First-principles data

At the r²SCAN+rVV10 level, InSbTe in Pnma shows a bulk modulus B_0 of 25 GPa. According to r²SCAN, palladium platinum antimonide (PdPt2Sb2) in R-3m has a bulk modulus B_0 of 136 GPa. According to r²SCAN+rVV10, Li2HgSiTe4 in I-42m has a bulk modulus B_0 of 31 GPa. According to r²SCAN, manganese palladium oxide (MnPdO4) in P21/c has a bulk modulus B_0 of 222 GPa.